Computed values

SrGa2O4 [P21] by PBEsol => minimum optical phonon frequency ω$_{min}$ at the Γ point (imaginary modes negative) 64.49 cm⁻¹, ⟨ε$_{∞}$⟩ 3.451, isotropically averaged refractive index n(λ → ∞) 1.858
Li$_{5}$Mg [P$\bar{6}$2m], in the MgSn$_{5}$ lattice by HSE06 => DOS within ~0.2 eV of E$_{F}$ 0.437 states/eV per atom